DFT results

Within HSE06 hybrid DFT, C$_{22}$H$_{16}$F$_6$N$_4$O$_8$S$_2$U in P$\bar{1}$ is found to have a calculated band gap of 3.2 eV.

Within HSE06 hybrid DFT, K$_5$O$_2$Cl in I4/mcm is found to have a calculated band gap of 2.3 eV.